Computed values

With PET-OMAD-S+D3(BJ) (machine-learned potential), we obtain for AgH4WNSe4 (I-4) (remark: without LO-TO splitting) a top zone-centre optical mode of 3206 1/cm.
With PET-OMat-S (machine-learned potential), we obtain for monoclinic AgPd$_7$Al$_8$ intermetallic (Cm, No. 8) (remark: without LO-TO splitting) a top zone-centre optical mode of 342 1/cm.